Simulation summary

crystal; case; method; remark; thermodynamic threshold (T = 0 K) [eV]
electron-induced loss of a singly charged fluorine cation from gas-phase SnF4(AsH3) leaving neutral SnF3(AsH3) and 2 free electrons; -; PBE0-D3(BJ)//ωB97X-D3(BJ); not checked against measurements; 21.90
the gas-phase dissociative ionization e⁻ + SiClBr → SiCl⁺ + Br + 2 e⁻; -; PBE0-D3(BJ)//ωB97X-D3(BJ); not checked against measurements; 11.18
the gas-phase dissociative electron attachment e⁻ + Hmmp → CH3OCH2C(CH3)OH + CH3⁻; parent molecule: 1-methoxy-2-methyl-2-propanol; r²SCAN-D4//ωB97X-D3(BJ); not checked against measurements; 3.33
gas-phase dissociative ionization e⁻ + Ru(MeCp)(dmpd) → Ru(dmpd) + MeCp⁺ + 2 e⁻; dmpd: 2,4-dimethylpentadienyl; B2GP-PLYP-D3(BJ)//ωB97X-D3(BJ); "not checked against measurements; a ground state's spin is unsure"; 13.63
the gas-phase ion-pair formation e⁻ + SnH2F2 → SnH2F⁺ + F⁻ + e⁻; -; ωB97M-V//ωB97X-D3(BJ); not checked against measurements; 9.74
electron-attachment-induced AsH3 loss from gas-phase NbF5(AsH3) giving NbF5⁻; -; B2GP-PLYP-D3(BJ)//ωB97X-D3(BJ); not checked against measurements; -1.37
the gas-phase dissociative ionization e⁻ + SiHBrI2 → SiHI2 + Br⁺ + 2 e⁻; -; ωB97M-V//ωB97X-D3(BJ); not checked against measurements; 15.44
gas-phase electron–SbHCl2 collision process yielding the SbHCl⁺ fragment ion, a neutral Cl atom and 2 free electrons; -; ωB97M-V//ωB97X-D3(BJ); not checked against measurements; 11.74
Y⁺ + O + 2e⁻ channel of gas-phase YO electron ionization; -; PBE0-D3(BJ)//ωB97X-D3(BJ); "not checked against measurements; a ground state's spin is unsure"; 13.38
gas-phase dissociative ionization e⁻ + InMe2(OH) → InMe2⁺ + OH + 2 e⁻; -; ωB97M-V//ωB97X-D3(BJ); not checked against measurements; 9.81
gas-phase electron–TiH2F collision process yielding the TiHF⁺ fragment ion, a neutral H atom and 2 free electrons; -; r²SCAN-D4//ωB97X-D3(BJ); not checked against measurements; 10.29
gas-phase ion-pair formation e⁻ + MoCpF2 → MoCpF⁺ + F⁻ + e⁻; -; r²SCAN-D4//ωB97X-D3(BJ); "not checked against measurements; a ground state's spin is unsure"; 8.22
electron-induced dipolar dissociation of gaseous ScBr2(NH2) into Br⁻ and ScBr(NH2)⁺; -; ωB97M-V//ωB97X-D3(BJ); not checked against measurements; 7.75
gas-phase dissociative ionization e⁻ + n-C3F7 → CF3CF2CF⁺ (rearranged) + F + 2 e⁻; parent molecule: heptafluoropropyl radical; ωB97M-V//ωB97X-D3(BJ); not checked against measurements; 13.81
gas-phase dissociative electron attachment e⁻ + RhCp(CNMe) → RhCp⁻ + CNMe; CNMe: methyl isocyanide; PBE0-D3(BJ)//ωB97X-D3(BJ); "not checked against measurements; a ground state's spin is unsure"; 1.36
the gas-phase dissociative electron attachment e⁻ + CoClBr2 → CoBr2 + Cl⁻; -; B2GP-PLYP-D3(BJ)//ωB97X-D3(BJ); not checked against measurements; -1.73